{"formula": "PbGe3Si2N8", "sg": "Pm", "xc": "PBE0@PBE", "calculated band gap [eV]": 3.09}
{"formula": "MgZnSbI", "sg": "P3m1", "xc": "r2SCANh", "calculated band gap [eV]": 0.56}
{"formula": "C1 Ge1 Sn1", "sg": "P3m1, No. 156", "xc": "PBE", "calculated band gap [eV]": 0.00}
{"formula": "Mg2 O6 Si1 Ti1", "sg": "R-3, No. 148", "case": "R-3 order with 100% unlike pairs", "xc": "LDA", "calculated band gap [eV]": 3.22}
{"formula": "ZrSiC2", "sg": "P3m1", "xc": "RPBE", "calculated band gap [eV]": 0.67}
{"formula": "ordered InTe0.375Se0.375S0.25", "sg": "Pm, No. 6", "case": "+2% biaxial strain in the (001) plane", "xc": "r2SCAN+D3(BJ)", "calculated band gap [eV]": 0.36}
{"formula": "Al2 C1 Te1", "sg": "R3m, No. 160", "case": "-1% uniaxial strain along [1-100]", "xc": "RPBE+D3", "calculated band gap [eV]": 0.00}
{"formula": "Cu3Au-type Pt3In", "case": "+0.8% biaxial strain in the (111) plane", "xc": "r²SCAN", "calculated band gap [eV]": 0.00, "lab value": "unstrained Pt3In (Cu3Au type, Pm-3m): band gap = 0 eV (a metal, no gap)"}
{"formula": "Co1 Ge4 Ni2 Pd1", "sg": "Pm, No. 6", "case": "-1.2% biaxial strain in the (001) plane", "xc": "r2SCAN+rVV10", "calculated band gap [eV]": 0.00}
{"formula": "B3 Ga2 N6 Sc1", "sg": "R3, No. 146", "case": "at 3 GPa", "xc": "r2SCANh", "calculated band gap [eV]": 2.30}
{"formula": "c-zirconia", "xc": "HSE06@PBE", "calculated band gap [eV]": 5.32, "lab value": "band gap = 5.8 eV (cubic fluorite, indirect)"}
{"formula": "B2 S2 Te1", "sg": "I4_1md, No. 109", "xc": "GW (G0W0 from PBE)", "calculated band gap [eV]": 2.82}
{"formula": "O9 Pb3 Sn2 Ti1", "sg": "Pm, No. 6", "xc": "LDA+U", "calculated band gap [eV]": 1.52}
{"formula": "calcium carbonate (CaCO3)", "sg": "Pnma, No. 62", "xc": "PBE+D3", "calculated band gap [eV]": 4.71}
{"formula": "MgZnSc4O8", "sg": "F-43m", "xc": "PBE", "calculated band gap [eV]": 3.65}
{"formula": "In1 N3 Sc1 Y1", "sg": "P3m1, No. 156", "xc": "B3LYP", "calculated band gap [eV]": 2.71}